DFT results

SnTe₄Zr, ultrathin sheet by PBEsol -> a 3.912 Å, b lattice parameter 7.136 Å, average nearest-neighbour interatomic distance 2.892 Å, height difference Δz between the highest and lowest atoms 3.572 Å, minimum first-shell distance around Te 2.883 Å, maximum first-shell Te–neighbour separation r_max 3.016 Å